Simulation summary

At the HISS level, an O vacancy near the interface of SiO2 on polar Al0.25Ga0.75N surfaces (5.6 Å on the a-SiO2 side of interface 1, Al0.25Ga0.75N(0001) metal face, site bonded to 2 Si atoms) (remark: one site in one model; shallow levels aren't counted) shows an energetically favoured charge state with E_F at the top of the Al0.25Ga0.75N valence band of 2 e and a stable defect charge state at E_F = E_C of Al0.25Ga0.75N of 0.00 e.